First-principles data

- α-cristobalite SiO<sub>2</sub>(101) surface with 4.9 single silanol groups per nm², C atom (in C7H9O2Si; bonded to H and 2 C; one of 5 alike) of the adsorbed product of the step O-SiPh(OMe)2* + H2O → O-SiPh(OH)(OMe)* + MeOH (earlier: SiPh(OMe)3 binds at O-H and loses OMe as MeOH), coverage 0.61 per nm²: r2SCAN on r2SCAN+rVV10 geometries (remark: the product may have lower forms) initial-state Bader charge of C (no core hole) -0.04 e, Bader charge on core-ionised C, counting the hole's positive charge -1.21 e, Bader electron gain ΔN of the adsorbate in response to core ionization (overestimates the transferred charge) 0.06, initial-state C 1s CLS range over like atoms (max − min) 0.18 eV
- bare Ru(0001), C atom (in C9H10O3Ru; bonded to O and Ru, and to 3 Ru of the surface) of reacted tricarbonyl(2,3-dimethylbutadiene)ruthenium (split into C8H10O2Ru (on Ru) and CO (on Ru)), coverage 0.99 per nm²: r2SCAN on r2SCAN+rVV10 geometries (remark: other products may be lower) initial-state Bader charge of C (no core hole) 0.46 e, Bader charge on core-ionised C, counting the hole's positive charge -0.24 e, Bader electron gain ΔN of the adsorbate in response to core ionization (overestimates the transferred charge) 1.11